Within CCSD(T)//ωB97X-D3(BJ), the gas-phase protolysis MoOCl4 + HN(CH3)2 → MoO(N(CH3)2)Cl3 + HCl (remark: the same calculation in ωB97M-V missed its lab check on transition metals' reaction enthalpies) is found to have an enthalpy of reaction at 298 K of -63.3 kJ/mol.
the gas-phase reaction Co(EtCp)2 → Co(EtCp)(CH3) + cyclo[C(CH2)CHCHCHCH] was studied in r2SCAN-D4//PBE0-D3(BJ) (remark: not checked against measurements; a ground state's spin is unsure), where its reaction enthalpy at 298 K equals 295.7 kJ/mol.
the gas-phase reaction AlMe2(OiPr) → AlHMe2 + Me2CO was studied in ωB97M-V//PBE0-D3(BJ) (remark: not checked against measurements), where its reaction enthalpy at 298 K equals 188.9 kJ/mol, its reaction free energy at 298 K and 1 bar equals 138 kJ/mol, its reaction free energy at 500 K and 1 bar equals 101 kJ/mol and its reaction free energy at 700 K and 1 bar equals 65 kJ/mol.
the gas-phase reaction GeH3(NH2) → GeH2 + NH3 was studied in ωB97M-V//PBE0-D3(BJ) (remark: not checked against measurements), where its reaction enthalpy at 298 K equals 136.5 kJ/mol, its reaction free energy at 298 K and 1 bar equals 96 kJ/mol, its reaction free energy at 500 K and 1 bar equals 68 kJ/mol and its reaction free energy at 700 K and 1 bar equals 41 kJ/mol.
Within r2SCAN-D4//PBE0-D3(BJ), the gas-phase reaction cyclo[CH(CH(CH3)2)CH2CH2CH(CH3)CH2CH2] → cyclo[CH(CH(CH3)2)CH2CH2CH(CH3)CHCH] + H2 (remark: not checked against measurements) is found to have a reaction enthalpy at 298 K of 115.3 kJ/mol.
the gas-phase reaction HfCp2Cl2 + Si(OH)2(OSiH3)2 → Hf(OSi(OH)(OSiH3)2)CpCl2 + CpH (second reactant: a molecular model of a geminal silanol; surface modeled: silica) was studied in ωB97M-V//ωB97X-D3(BJ) (remark: not checked against measurements), where its enthalpy of reaction at 298 K equals -22.6 kJ/mol, its reaction Gibbs energy Δ_rG at 100 °C and 1 bar equals -21.4 kJ/mol, its reaction Gibbs energy Δ_rG at 200 °C and 1 bar equals -19.9 kJ/mol, its reaction Gibbs energy Δ_rG at 300 °C and 1 bar equals -18.2 kJ/mol and its reaction Gibbs energy Δ_rG at 400 °C and 1 bar equals -16.2 kJ/mol.
the gas-phase reaction SiBr2(CH3)2 → C2H6 + SiBr2 was studied in optB88-vdW//PBE0-D3(BJ) (remark: not checked against measurements), where its reaction enthalpy at 298 K equals 180.0 kJ/mol.
the gas-phase reaction Lu(NEtMe)3 → LuH(NEtMe)2 + MeN=CHMe was studied in ωB97M(2)//PBE0-D3(BJ) (remark: not checked against measurements), where its reaction enthalpy at 298 K equals 179.1 kJ/mol.
Within r2SCAN-D4//PBE0-D3(BJ), the gas-phase reaction cyclo[CH2CH2CH2CHCH] → cyclo[CH2CH2CHCHCH] + H (remark: not checked against measurements) is found to have a reaction enthalpy at 298 K of 321.3 kJ/mol.
Within PBE0-D3(BJ), the gas-phase reaction Mo(CH2CHCH2)4 → MoH(CH2CHCH2)3 + CH2CCH2 (remark: not checked against measurements) is found to have a reaction enthalpy at 298 K of 199.4 kJ/mol and a ΔS at 298 K and 1 bar of 217 J/(mol K).
Within PBE0-D3(BJ)//ωB97X-D3(BJ), the gas-phase formation of MoOCl3I and HCl from MoOCl4 and HI by protonolysis (remark: the same calculation in ωB97M-V missed its lab check on transition metals' reaction enthalpies) is found to have an enthalpy of reaction at 298 K of -4.5 kJ/mol.
Within PBE0-D3(BJ), the gas-phase reaction Al(CH3)2Cp → AlCp + C2H6 (remark: not checked against measurements) is found to have a reaction enthalpy at 298 K of 51.2 kJ/mol and a ΔS at 298 K and 1 bar of 107 J/(mol K).